GGA-PBE gives Ba<sub>2</sub>ZrTiO<sub>6</sub> [Amm2, no. 38] a density of 5.986 g cm⁻³, a mean nearest-neighbor separation of 2.203 Å, a cell parameter a of 4.160 Å, a b of 8.245 Å, a c-axis lattice parameter of 8.245 Å and a ⟨d<sub>NN</sub>⟩ (Ba site, 8-fold coordination) of 2.920 Å. GGA-PBEsol predicts that ordered GaP<sub>0.75</sub>As<sub>0.25</sub> [Cm, no. 8] has a density of 4.477 g cm⁻³, a mean nearest-neighbor separation of 2.363 Å, a cell parameter a of 12.88 Å, a b of 3.884 Å, a c-axis lattice parameter of 6.726 Å and a cell angle beta (conventional cell) of 100.0 deg.